formula	space group	case	functional	result
AlNb2WC2	P3m1	-	HSE06 hybrid DFT	calculated bandgap energy 0.00 eV
ordered MgS0.5Te0.5	P3m1	at 2 GPa	r2SCAN meta-GGA	lattice constant a 4.229 angstrom; unit-cell edge length c 6.878 angstrom; density 3.246 g/cc; average nearest-neighbour interatomic distance 2.506 angstrom; shortest S nearest-neighbour distance 2.415 angstrom; maximum first-shell bond length around sulfur 2.510 angstrom
In3O4I	P4/mmm	-	DFT (PBEsol)	volume per atom 16.5 Å³ per atom
AlGaSe3	Cc	-	r2SCAN meta-GGA	bulk modulus B0 33 GPa